We ran DFT (PBEsol) on WAl2Ba3O9 (P-3m1) (remark: doubtful) and found that its electron effective mass is 1.25 electron masses. When CsLiSO4 (F-43m) is calculated with v2-sregTM, the electron effective mass is 0.61 electron masses. We ran r2SCAN meta-GGA on MgTiRhGa (F-43m) and found that its electron effective mass is 1.64 electron masses. We ran DFT (PBEsol) on Zn4MgS5 (I-4m2) and found that its electron effective mass is 0.18 electron masses. When Rb2SnCl2Br4 (C2/m) is calculated with mTASK, the electron effective mass is 0.66 electron masses. We ran TM on AlZn2KS4 (I-42m) and found that its electron effective mass is 0.22 electron masses. When ZnSiN2 (R3m) is calculated with vdW-DF-cx, the electron effective mass is 0.22 electron masses. When P2SSe2 (C2/m) is calculated with rVV10 (remark: doubtful: the gap is so narrow that the bands may be inverted), the electron effective mass is 0.17 electron masses. When RhNaTl2F6 (Fm-3m) is calculated with DFT (PBEsol), the electron effective mass is 0.84 electron masses. We ran DFT (PBEsol) on MgAgRbCl4 (I4mm) and found that its electron effective mass is 0.52 electron masses. When Ca3Na3AsSb2 (P-62m) is calculated with r2SCAN meta-GGA (remark: doubtful), the electron effective mass is 0.29 electron masses. When MgAsPN4 (Cc) is calculated with EV93, the electron effective mass is 0.49 electron masses.